DFT results

At the band alignment (HSE06, as a correction to r2SCAN+rVV10) level, a (0001)-oriented surface of BiTiRuO₆ in P312 shows a lowest carrier injection barrier from CdTe calculated with the HSE06 hybrid functional of -0.61 eV, a HSE06 hole injection barrier from CdTe at the lowest-energy surface of -0.61 eV and an electron injection barrier from CdTe at the most stable face (HSE06) of 0.39 eV.